Simulation summary

LaIn₃ (Pm-3m) by DFT-PBE (remark: doubtful) → mean Fermi velocity ⟨vF⟩ 5.896 10⁵ m/s
MgSnS₂, isolated sheet by DFT-PBE (remark: doubtful) → ionization energy 6.17 eV
GeSSe, isolated sheet by DFT-PBEsol (remark: doubtful) → conduction band minimum below the vacuum level 5.55 eV
PtRu₂NiSi₄ (Pm) by PET-OMat-S (machine-learned potential) → bulk modulus K 194 GPa